Computed values

the TlNbO4 (010) surface (P2/c) was studied in r2SCAN meta-GGA, where its surface energy per unit area equals 0.6 J m⁻².
Within HSE06 hybrid DFT, hexagonal BiPO4 (P3_121) is found to have a computed band gap E_g of 5.8 eV. Experiment gives BiPO4 (phase not stated) a band gap of 4.2 eV (approximate value).
Cd2Ge2AsP3 (C2) was studied in r2SCAN+rVV10, where its V/N equals 23 Å³/atom.
Mg2GeO4 (Fd-3m) was studied in an optimally tuned hybrid (PBE-based, with a spin-orbit correction), where its computed difference between the minimum direct gap and the fundamental gap with the optimally tuned hybrid functional equals 0.00 eV.
Within r2SCAN+U, CrTiTaO6 (P-42_1m) is found to have a G of 117 GPa and an E-modulus of 300 GPa.
Zn5Se4S (I-4) was studied in HSE06 hybrid DFT, where its ΔE_f equals -0.9 eV/atom.
Within r2SCAN meta-GGA, Mo2CdC (P6_3/mmc) is found to have a ρ_ph(300 K) along the best-conducting direction (r2SCAN, SOC-corrected where applicable) of 36.52 μΩ-cm.
SrYScTe4 (P2/m) was studied in an optimally tuned hybrid (PBE-based, with a spin-orbit correction), where its computed difference between the minimum direct gap and the fundamental gap with the optimally tuned hybrid functional equals 0.00 eV.